Calculated properties

ordered Sn₀.₇₅Ge₀.₂₅O₂ [Immm, No. 71] | r2SCAN meta-GGA | share of the positive part of the expansion at 300 K that modes with a negative Grüneisen parameter cancel, by r2SCAN: 4 % | mean linear thermal expansion at 300 K in the full quasi-harmonic approximation by r2SCAN: 4.6 10⁻⁶/K
Ca2 N1 Na2 [R3̄m, No. 166] | r2SCAN+rVV10 | formation energy: -0.55 eV/atom